Simulation summary

We ran DFT-PBE on zircon-type cerium vanadate and found that its net magnetization is 0.2 μB/atom.